Computed values

- GeSb2Te4, freestanding sheet, uniaxial strain of +2% parallel to the shortest primitive vector, no Poisson relaxation: HSE06@PBE theoretical band-gap energy 0.58 eV
- Sr2BiTaO6 (Amm2, no. 38), with the lattice vectors of Ba2BiTaO6: r²SCAN theoretical band-gap energy 1.73 eV
- BiSe2 (P-1), at 1 GPa: HSE12+SOC theoretical band-gap energy 0.44 eV
- Li3AsO4 (P-43n, no. 218), under biaxial strain of -1.5% in the (001) plane: PBE0-1/3 theoretical band-gap energy 7.69 eV
- MAX-phase Ti2GaN, +2.25% [0001] uniaxial strain, lateral dimensions fixed: HSE theoretical band-gap energy 0.00 eV
- Zn2GaMg (Pmma), +2% uniaxial strain along [001], other dimensions held: HSE12s+SOC theoretical band-gap energy 0.00 eV
- Mg8SeTe7 (Pmm2, no. 25): r²SCAN theoretical band-gap energy 2.83 eV
- Cs2BaCd2S4 (C2/m, no. 12): HSE theoretical band-gap energy 2.86 eV
- AlTaN2O (P4mm, no. 99), P = 10 GPa: HLE17 theoretical band-gap energy 1.87 eV
- Zr6Ge2N (P-31m, no. 162): r²SCAN theoretical band-gap energy 0.00 eV
- CdMn2SSe2 (Imm2, no. 44), with the lattice vectors of CdZn2SSe2: PBEsol+DMFT theoretical band-gap energy 1.82 eV
- TiSnPtSe6 (P312), at 4 GPa: SCAN+rVV10 theoretical band-gap energy 0.00 eV